Computed values

CaCu3Zn2V2O12 [Pn-3]; r²SCAN; bulk modulus 194 GPa
TaTe2 [#160]; r²SCAN+D4; bulk modulus 33 GPa
Li2HgZn2SnS6 [P-4]; r²SCAN; bulk modulus 49 GPa
ordered Ta3Se0.5S0.5 [#99]; r²SCAN+D4; bulk modulus 90 GPa
CaHfN15OY14 [#123]; r²SCAN+rVV10; bulk modulus 173 GPa
GeKS3Y [#11]; r²SCAN+rVV10; bulk modulus 33 GPa
CsN6Zr5 [#164]; r²SCAN+rVV10; bulk modulus 179 GPa
CoNi4Te8 [#164]; r²SCAN; bulk modulus 60 GPa